Computed values

HgIn2S4 thiospinel by r2SCAN → electronic permittivity by r2SCAN 7.63
trigonal Au3KS2 in P-3m1, No. 164 by r2SCAN → electronic permittivity by r2SCAN 5.72
rhombohedral AlInSe3 in R3m, No. 160 by r2SCAN → electronic permittivity by r2SCAN 6.65
rhombohedral AlGeSe in R-3m, No. 166 by r2SCAN → electronic permittivity by r2SCAN 7.57
orthorhombic CuHgPS4 in Pna21, No. 33 by r2SCAN → electronic permittivity by r2SCAN 7.64
monoclinic O5V2 in C2/m, No. 12 by r2SCAN → electronic permittivity by r2SCAN 4.20 [experimental value: O5V2 (Pmmn): electronic permittivity 4]
tetragonal BF4Rb in P42/nmc, No. 137 by r2SCAN → electronic permittivity by r2SCAN 1.79
BeScSiO4(OH) in P21/c by r2SCAN → electronic permittivity by r2SCAN 3.09
cubic ordered Rb0.75K1.25O in P-43m, No. 215 by r2SCAN → electronic permittivity by r2SCAN 3.06
trigonal Al2CaO8Si2 in P-3c1, No. 165 by r2SCAN → electronic permittivity by r2SCAN 2.53
orthorhombic O3Sb2 in Pccn, No. 56 by r2SCAN → electronic permittivity by r2SCAN 4.78
tetragonal GeO6Ti2 in P42/mnm, No. 136 by r2SCAN → electronic permittivity by r2SCAN 5.96
monoclinic F2HgO4Zr2 in C2/m, No. 12 by r2SCAN → electronic permittivity by r2SCAN 4.34
Na2CuAlAs2 in Pccm by r2SCAN → electronic permittivity by r2SCAN 8.84
rhombohedral La3SbSe3 in R3c, No. 161 by r2SCAN → electronic permittivity by r2SCAN 12.01
tetragonal CuLaOS in P4/nmm, No. 129 by r2SCAN → electronic permittivity by r2SCAN 6.67